hexagonal zirconium monoxide | rSCAN | density of states within about 0.4 eV of the Fermi level 0.055 states/eV per atom
Ba₂SrZnS₄ (#65) | LDA | formation energy -1.79 eV/atom
Ca₂LaC₂ (#166) | r2SCAN+D3(BJ) | density 3.365 g/cm³ | mean distance to the nearest neighbour 2.575 Å | lattice constant a 3.875 Å | lattice constant c 27.67 Å | mean distance from the C site to its 6 nearest neighbours 2.640 Å
ZrCu₂Ni₂Ga (#44), -0.5% biaxial strain in the (001) plane | r2SCAN | density of states within about 0.2 eV of the Fermi level 0.691 states/eV per atom | energy relative to the unstrained cell 0.408 meV/atom | mean in-plane stress, positive in tension -0.979 GPa
Ca₂BeSbBi (#36) | PET-OMAD-S+D3(BJ) (machine-learned potential) | volume 24.9 Å³/atom
Te4AsP3I4 (P3m1) | PET-OMat-S+D3(BJ) (machine-learned potential) | elastic constant C44 10.00 GPa | highest zone-centre vibration of the computed cell 303.1 cm⁻¹ | energy of mixing from TeAsI and TePI in the P3m1 structure 0.28 meV/atom | Poisson's ratio (Hill average) 0.274
MgCdZn₂Se₄ (#160), on the lattice of MgCdZn2S4 | PBEsol (remark: doubtful) | mean electronic relative permittivity 6.684 | long-wavelength refractive index (mean over directions) 2.585
CdAs₂ (cadmium diarsenide) (#98), -1.6% uniaxial strain along [001] | r2SCAN50 | theoretical band gap 3.22 eV; vs observed: unstrained CdAs2 (I4122): band gap = 1.0 eV (approximate value, crystalline)
HgSn2ZnTe4 (C2/m) | HSE06 | density of states within about 0.2 eV of the Fermi level 0.333 states/eV per atom
MoZr₂C₃ (#156) | PET-OMat-S (machine-learned potential) | volume 15.1 Å³/atom
Ga6PAs5 (P-4m2) | PET-MAD-S 1.6 (machine-learned potential) | volume 22.4 Å³/atom
Al₃P₂Sb (#119), +2% biaxial strain in the (001) plane | SOGGA | energy relative to the unstrained cell 5.611 meV/atom | mean in-plane stress, positive in tension 1.944 GPa
Sc₂O₂Se (#164) | r2SCAN | volume 14.4 Å³/atom
ScAl₅N₆ (#156) | PBEsol | lowest optical phonon at the zone centre (negative if imaginary) 86.45 cm⁻¹ | mean electronic relative permittivity 5.088 | mean lattice thermal conductivity at 300 K 99.38 W/(m K) | lattice thermal conductivity across the c axis at 300 K 130.7 W/(m K) | mean lattice thermal conductivity at 300 K with a single isotope of each element 99.47 W/(m K) | long-wavelength refractive index (mean over directions) 2.256
Bi₂PbSnO₆ (#148) | GW (G0W0@PBEsol) | theoretical band gap 2.50 eV
SrAg₂GaZn (#44) | PBEsol | density of states within about 0.2 eV of the Fermi level 0.469 states/eV per atom | shear modulus (Hill average) 9.42 GPa | Young's modulus (Hill average) 26.90 GPa | Drude plasma energy (mean over directions) 5.283 eV | resistivity times mean free path, ρλ (mean over directions) 13.12 10⁻¹⁶ Ω m² | Poisson's ratio (Hill average) 0.428